wurtzite GaN (space group P63mc, no. 186), Ga-site Os (OsGa), charge +3, spin 1, about C3v symmetry, nucleus: Os with 4 N at 1.86 to 1.88 Å, part of the defect and with the most spin by HSE06 hybrid DFT (remark: transition-metal guests' couplings missed their lab check; the orbital term is left out, and may be large; the isotropic part lacks core polarization; in a test radical the isotropic part was over 25% off the all-electron value) => b(¹⁸⁹Os) (with A∥ = a + 2b) 5.55 MHz